Simulation summary

HISS predicts that V_O + 2 F near the a-Al2O3/a-InGaZnO4 interface (a-Al2O3 side of interface 1, d = 1.2 Å) (remark: one site in one model; includes a wider rearrangement of the stack; not checked against measurements) has a binding energy (positive if bound) relative to 2 free F atoms (charge 0 before and after) of 9.96 eV.
transition-state theory on rev-vdW-DF2//r2SCAN+rVV10 gives Mo(CO)6 adsorbed on a full inhibitor layer of acetic acid (bound by AcOH → C2H3O2* + ½ H2; 7.4 per nm²) on clean W(110) (1.48 nm² slab cell, gas phase at 10 Pa) (remark: not checked against measurements; with estimated vibrations) a log10 of the equilibrium fractional coverage by the intact molecule, ignoring reactions (250 °C) of -10.4.
r2SCAN (VASP) predicts that interstitial helium at an intrinsic stacking fault on the (111) plane of AlSb (F-43m) (charge state 0) has a Bader charge of He (on the lowest site in the fault) of -0.1 e, a shortest He-Al distance (on the lowest site in the fault) of 2.814 Å, a Bader charge of He (far from the fault) of -0.1 e, a shortest He-Al distance (far from the fault) of 2.715 Å and a relaxation volume (far from the fault) of 3.5 Å³.
r2SCAN-D4//ωB97X-D3(BJ) predicts that the gas-phase reaction of CpNi(η³-C3H5) with SiH2Cl2 to give CpNiH and SiHCl2CH2CHCH2 (remark: not checked against measurements) has a reaction enthalpy at 298 K of 121.6 kJ/mol.
PBEsol ΔSCF on r2SCAN+rVV10 geometries predicts that a surface O atom (bonded to Si, and to O of the adsorbate; 1.5 Å below the adsorbate-free surface's top heavy atom) beside adsorbed atomic O on amorphous SiO2 with 4.1 Si-CH3 per nm² (coverage 0.69 per nm²) (remark: its lab check passed, but had no case like this; one small patch, and a learned potential made the glass; at best metastable, as a reacted form is lower; a bond of the surface opens; less sure, as electrons probably drifted into a level that the hole pulls down) has a core-level O 1s binding energy (from the vacuum level of the adsorbate-free surface, calibrated to one measured line) of 538.07 eV and a core-level O 1s binding-energy shift (relative to the substrate's own line) of 0.76 eV.
HSE06 ΔSCF on r2SCAN+rVV10 geometries predicts that a surface O atom (bonded to 2 H and Hf; 0.2 Å above the adsorbate-free surface's top heavy atom) beside intact adsorbed MoOCl4 on hydroxylated monoclinic HfO2(-111), with 2.3 terminal OH and 2.3 bridging OH per nm² (coverage 0.76 per nm²) (remark: its lab check passed, but had no case like this; partly dissociated, with a bond stretched by over 18%; a bond of the surface opens) has a core-level O 1s binding energy (from the vacuum level of the adsorbate-free surface, calibrated to one measured line) of 539.39 eV and a core-level O 1s binding-energy shift (relative to the substrate's own line) of 4.19 eV.
PBE0-D3(BJ)//ωB97X-D3(BJ) gives gaseous PdF3⁺ (singlet, cation of: palladium trifluoride) (remark: a ground state's spin is unsure) an electronic energy of the triplet relative to the singlet of -0.28 eV.
r2SCAN+rVV10 gives the reaction Si-CH3 + HCl → Si-Cl + CH4 of one molecule with one Si-CH3 bond in amorphous carbon-doped silicon oxide (SiCOH) with a methyl/Si molar ratio of unity (represented by Si22C22O33H66) (at the transition state for a single 1.85 Å bond selected for its low TS energy, attacked Si coordinated by 2 O and 2 C, leaving C by 3 H and 1 Si at 111°, 111° and 113° to that bond) (remark: the glass is a bond-switching model) an imaginary wavenumber with the rest of the glass held still of 171 cm-1, a distance from the attacked Si to the leaving C of 2.24 Å, a distance from the attacked Si to the molecule's Cl of 2.74 Å, a distance from the molecule's Cl to the transferred H of 1.93 Å and a distance from the leaving C to the transferred H of 1.18 Å.
DFT (PBEsol) predicts that the (Cl_O + Va_O) complex in theta-Al2O3 (lowest-energy structure on the migration pathway) (remark: not checked against measurements) has a lowest principal value of the elastic dipole (positive if it expands the crystal) (charge +3, Fermi level at the valence band top) of 4.8 eV, a middle principal value of the elastic dipole (positive if it expands the crystal) (charge +3, Fermi level at the valence band top) of 11.4 eV and a highest principal value of the elastic dipole (positive if it expands the crystal) (charge +3, Fermi level at the valence band top) of 27.9 eV.
ωB97M-V//ωB97X-D3(BJ) predicts that the gas-phase dissociation Si2Me6 → SiMe2(SiMe3) + CH3 (remark: not checked against measurements) has a bond dissociation energy at 0 K of 3.81 eV.
HSE06+rVV10 on r2SCAN+rVV10 geometries gives one Li atom on free-standing monolayer 1H-MoTe2 with two Te vacancies, one in each face and as close as they can be (remark: not checked against measurements) a barrier to pass through the sheet from where it lands of 1.39 eV.
LAK on r2SCAN geometries gives an O atom (bonded to 1 In and 2 Ga at 1.80 to 2.38 Å) in amorphous InGaZnO4 (cooled at 270 K/ps) (defect-free, quenched sample 1) (remark: such values missed their lab check; a learned potential made the glass) a quadrupole coupling C_Q of ¹⁷O of 4.42 MHz.